| formula | space group | system | functional | remark | formation energy [eV] |
|---|---|---|---|---|---|
| Ca$_{2}$LaAl$_{9}$ | C2/m | neutral lanthanum self-interstitial, 36-atom cell, from the pure elements | PET-OMat-S (machine-learned potential) | - | 2.64 |
| tetragonal CoK$_{5}$SeO$_{2}$ | P4/mmm, no. 123 | neutral oxygen vacancy defect ($\mathrm{v_{O}}$), 36-atom cell, from the pure elements | HSE | doubtful: it includes the strain energy of another functional's geometry | 5.89 |
| BaCaAu$_{2}$Sb$_{2}$ | P$\bar{3}$m1 | neutral missing barium atom, 24-atom cell, from the pure elements | GGA-PBEsol | - | 3.70 |
| SrLa$_{2}$HfO$_{6}$ | R3 | neutral missing lanthanum atom (site 1 of 2), 40-atom cell, from the pure elements | AM05 | doubtful: it includes the strain energy of another functional's geometry | 11.88 |